Computed values

r²SCAN predicts that Sn3Se4 in No. 166 has a formation enthalpy of -0.40 eV atom⁻¹. r2SCAN+rVV10 gives CaZn2F6 in No. 60 an incompressibility of 93 GPa. r2SCAN+rVV10 gives the (110) TlSeS2 surface in No. 1 a surface formation energy of 0.21 J/m². r²SCAN gives a neutral O vacancy in SrCa4O5 in C2/m (O-rich) an energy of formation of 7.18 eV. r²SCAN predicts that Ba8Nb7WO28 in No. 1 has a formation enthalpy of -3.01 eV atom⁻¹. r²SCAN gives FeTi2O5 in No. 15 a net magnetization of 0.00 μ_B/atom. r2SCAN, against HSE06's band edges gives a Co atom occupying a Si lattice site (Co_Si) in delta′-SrSiO3 in No. 14 a donor depth below Ec of 5.71 eV, an energy of the defect's acceptor level (E_VBM = 0) of 2.40 eV and a depth of the deepest CTL from the closest band edge of 2.40 eV. band alignment in G0W0 (on r2SCAN's bands) gives the (110) Cd4TeSe2S surface in No. 121 (against: CdS) an IP (G0W0) of 6.71 eV, an electron affinity from one-shot GW of 4.94 eV, a G0W0 conduction band offset relative to CdS of -0.18 eV, a G0W0 valence band offset (hole barrier) from CdS of -0.53 eV and a G0W0 limiting barrier height from CdS of -0.53 eV.